Simulation summary

H/NbSi2(10-12) (adatom, Si-terminated surface, preadsorbed Cl at 3.9 nm⁻²), slab cell with a surface area of 1.53 nm²; rev-vdW-DF2; shortest interfacial H–Si bond, adsorbate H to surface Si 1.52 Å
cubic GaP, point defect Ag(Ga), under the most favourable growth conditions for the dopant, Δμ_Ag = 0 eV and Δμ_Ga = -0.97 eV relative to the elemental phases; r2SCAN with HSE06 band edges (remark: not checked against measurements); formation energy in the 0 charge state with the Fermi level at the valence band maximum 2.25 eV; formation energy in the -2 charge state with the Fermi level at the valence band maximum 3.71 eV
amorphous indium tantalum oxide (In:Ta = 5:1 in atomic ratio) with interstitial hydrogen, Fermi energy at EC, chemical potential set by ½H2; HSE06 (remark: a learned potential made the glass; not checked against measurements; single trapped electrons weren't searched, and may be lower in hybrids); σ(E_f) over sites, q = +1 0.22 eV; std. dev. of ΔEf among defect sites (charge state -1, only hydride sites kept at -1) 0.32 eV
rhombohedral InGaZnO4 (R3m) with B substituting for 11.1% of the Zn (1.4×10²¹ dopants per cm³), crystal with separate Ga and Zn layers, neutral dopants in a periodic supercell, undoped r2SCAN lattice parameters, Cs site symmetry, without SOC; LAK on r2SCAN geometries (remark: the same calculation in HSE06 missed its lab check; another form is close in energy, and other methods may prefer it); rigid-band optical mass m*_opt along c of the undoped crystal at matched electron density 0.518 m₀; optical mass tensor component normal to c for undoped host bands rigidly filled to the same electron density 0.444 m₀
tetragonal-phase (P4mm) PbTiO3 (001) capacitor with a SrO-ended SrRuO3(001) lower electrode and a SrO-ended SrVO3(001) upper electrode, shorted, 17 cation planes thick, ending in TiO2, cubic perovskite SrRuO3 and cubic perovskite SrVO3 strained to fit the film, abrupt single-domain model, polarized away from the top interface, reached by spontaneous reversal from the opposite polarity; r2SCAN+rVV10 (remark: not checked against measurements; carriers spilled into the film in r2SCAN+rVV10, so barriers and fields reflect a pinned band edge, not the interface); zero-field out-of-plane polarisation of the structure at the centre of the film 61.3 μC cm⁻²; D (mid-film) 59.0 μC cm⁻²
Y-substituted polar orthorhombic HfO2 with Y on 6.25% of cation sites and 1.56% of the O sites vacant to compensate it, film orientation (001), biaxial strain +1%, one Hf30Y2O63 SQS, switching path: uniform, via tetragonal; r²SCAN (remark: not checked against measurements; the tetragonal structure is no minimum here, so the path may pass by others); energy difference between the reversed and initial states at fixed dopant positions 16.6 meV per formula unit; half of the polarisation reversal 2P_s along the c-axis 44.0 μC cm⁻²
Au diffusion along the coincidence interface of Cu(111) with Si-terminated 3C-SiC(111), 13:9 lattice match, 13.9° rotation, strains of -1.4% and -1.4% in SiC; PBEsol (remark: the same calculation in r2SCAN missed its lab check; an idealized interface); sum of migration energy along [-101] and any defect formation energy 1.94 eV; sum of migration energy along [1-21] and any defect formation energy 1.94 eV; activation energy difference relative to bulk diffusion, along the easiest direction 0.01 eV; lowest grain-boundary diffusion activation energy relative to bulk, including the segregation energy -0.32 eV
TaSi2 in P6222, interstitial Sn; PBEsol on r2SCAN geometries (remark: not checked against measurements; it pushes an atom of Si off its site); dissolution energy of Sn, referenced to bulk Sn 5.58 eV